We ran HSE06 hybrid DFT on GaCuLaSrO5 (#8) and found that its calculated band gap is 3.02 eV.

We ran r²SCAN+U on K3MnO3 (P21/c) and found that its energy above hull is 0.0 meV/atom and its density is 2.89 g/cm³.

We ran r2SCAN meta-GGA on IrTiO4 (#7) and found that its bulk over shear modulus is 2.91, its longitudinal sound speed is 6.87 km/s, its transverse sound speed is 3.34 km/s, its mean sound speed is 3.75 km/s, its Debye temperature is 508 K and its minimum lattice thermal conductivity is 1.6 W/(m K).

When Ba4GeSiS8 (#26) is calculated with r²SCAN+rVV10 shifted to the HSE06 gap, the onset of direct absorption at 1 per μm is 3.66 eV, the calculated onset above band gap is 0.09 eV, the onset of direct absorption at 10 per μm is 4.56 eV, the direct absorption at 589 nm is 0.00 per μm and the efficiency of an ideal solar cell 0.5 μm thick by direct absorption is 0.7 %.

When Ag4Au5Sn (P4/mmm) is calculated with r2SCAN meta-GGA, the formation energy is -0.03 eV/atom.

When AuAgSr2 (#11) is calculated with r2SCAN meta-GGA, the states at the Fermi level is 0.61 per eV per atom.

We ran r²SCAN+rVV10 on ReLa4Br5 (#12) and found that its states at Fermi level with spin-orbit coupling is 0.35 per eV per atom.

We ran r2SCAN meta-GGA on BeLa2SiN (#11) and found that its mean Bader basin volume (La) is 22.9 Å³, its mean Bader basin volume (Be) is 3.7 Å³, its mean Bader basin volume (Si) is 35.2 Å³ and its mean Bader basin volume (N) is 17.1 Å³.

We ran r2SCAN meta-GGA on In2LaCsBr6 (#146) and found that its r2SCAN gap without the coupling is 3.11 eV.

We ran r2SCAN meta-GGA on CsSrIrH6 (P312) and found that its distance to the next valence band is 0.00 eV.

We ran r2SCAN meta-GGA on Cu2MgY2 (#127) and found that its mean interband ε2 from 800 to 2500 nm is 37.

When Ba5In2Al3Sn (P-6m2) is calculated with r2SCAN meta-GGA, the unscreened plasma energy of free electrons is 2.22 eV, the least unscreened plasma energy over polarisations is 1.98 eV, the lowest plasmon is 9.91 eV, the sunlight absorbed by an opaque piece is 50 %, the daylight through a 10 nm film is 29 % and the width of hyperbolic range is 0.00 eV.

When SnMnTl2Te4 (#121) is calculated with r²SCAN+rVV10, the Curie Weiss temperature is -97 K.

When WFeCo2 (P4/mmm) is calculated with r2SCAN meta-GGA, the mean Bader charge (W) is 0.63 e, the mean Bader charge (Fe) is 0.09 e and the mean Bader charge (Co) is -0.36 e.

We ran r²SCAN+U on MgFeSi4O10 (P4/ncc) and found that its electron mass (in the ab plane) is 28 m_e.

When CoLaCsCl6 (#5) is calculated with r²SCAN+U+rVV10, the energy above hull is 110 meV/atom and the density is 2.93 g/cm³.